G₀W₀@r2SCAN run on potassium hexachlorotantalate(V) (KTaCl₆) in C2/c finished: calculated smallest vertical QP gap minus fundamental QP gap (G₀W₀ without e–h interaction) = 0.02 eV